DFT results

According to optB88-vdW//r2SCAN+rVV10, the reaction O-H* + Hf(MeCp)2Me2 → O-Hf(MeCp)2Me* + CH4 (Hf(MeCp)2Me2 = dimethylbis(methylcyclopentadienyl)hafnium) at a full inhibitor layer of butanethiol (bound by BuSH + OH* → C4H9S* + H2O; 3.3 per nm²) on amorphous HfO$_{2}$ with 6.7×10¹⁴ OH/cm² (supercell area of 1.19 nm²) (remark: not checked against measurements; a surface atom is drawn up, over an unknown barrier; one patch of a glass that a learned potential made) has an adsorbed-product state energy with respect to the isolated reactants of -0.78 eV and an energy of the separated products relative to the separated reactants of -1.19 eV.
According to r2SCAN+rVV10//rev-vdW-DF2, N$_{2}$H$_{4}$(a) → NH$_{2}$NH(a) + H(a) on the Mo(110) surface with a preadsorbed bromine density of 6.2 atoms/nm² (A = 1.12 nm²) (remark: not checked against measurements) has a ΔE$_{r}$ (each adsorbed species calculated separately) of -1.09 eV.
At the optB88-vdW//rev-vdW-DF2 level, the reaction WH(Cp)* → WH* + (Cp)* on W(110) (remark: this method puts whole depositions too far uphill) shows a ΔE$_{r}$ (each adsorbed species calculated separately) of 0.57 eV.
According to r2SCAN+rVV10, the reaction Hhfac → hfac* + H* (by O-H scission; Hhfac = hexafluoroacetylacetone (enol)) on bare Ru(0001) (1.01 nm² cell) (remark: not checked against measurements) has an adsorbed-product state energy with respect to the isolated reactants (with annealing of the surface) of -3.21 eV.
At the r2SCAN+rVV10//rev-vdW-DF2 level, the NiSi(010) surface step SiH$_{2}$F$_{2}$(ad) → SiHF$_{2}$(ad) + H(ad) (Ni/Si-terminated, cell edges b < a < c) (remark: not checked against measurements) shows a ΔE$_{r}$ (each adsorbed species calculated separately) of -0.58 eV.
According to optB88-vdW//rev-vdW-DF2, the reaction Co(iPr-dad)2* → Co(CH3CH(CH3)NCHCNCH(CH3)CH3)(iPr-dad)* + H* on Si-terminated CoSi2(111) (iPr-dad: 1,4-diisopropyl-1,4-diazabutadiene) (remark: this method puts whole depositions too far uphill; close to its periodic image, so may depend on the cell's size) has a ΔE$_{r}$ (each adsorbed species calculated separately) of -2.33 eV.
At the RPBE//rev-vdW-DF2 level, TiI$_{2}$(ads) → TiI(ads) + I(ads) on Al-terminated γ-TiAl(110) (remark: this method puts whole depositions too far uphill; may include the slab's own magnetism) shows a ΔE$_{r}$ (each adsorbed species calculated separately) of 0.57 eV.
According to r2SCAN+rVV10//rev-vdW-DF2, the reaction Al(CH3)2Cl2* → Al(CH3)2Cl* + Cl* on Al/Co-terminated CoAl(110) (remark: this method puts whole depositions too far uphill; a bond is so stretched that an adsorbate may be little more than its pieces; a pose with a barely broken bond is lower; the slab's lower magnetic state isn't used) has a ΔE$_{r}$ (each adsorbed species calculated separately) of 0.18 eV.